Calculated properties

| formula | symmetry | system | theory | remark | result |
|---|---|---|---|---|---|
| Cd3ZnS4 | P-42m | neutral vacancy on the Cd sublattice (site 2 of 2), under -0.5% of biaxial strain in the (001) plane, 32-atom cell | PBEsol | doubtful: the moment doesn't fit the electron count, so bands are partly filled on this k-mesh | total spin magnetic moment of the cell 0.888 μ_B; maximum spin magnetic moment on a single atom 0.090 μ_B |
| NaYF4 (11-20) | R-3m | 5.7 Å film | LDA | - | specific surface energy 0.70 J m⁻² |